DFT results

| formula | space group | theory | bulk modulus [GPa] |
|---|---|---|---|
| aluminum tetraoxycarbide (Al4CO4) | Cmc2_1, #36 | r²SCAN+rVV10 | 139 |
| Ti9O2N4 | P-3c1, #165 | r²SCAN | 231 |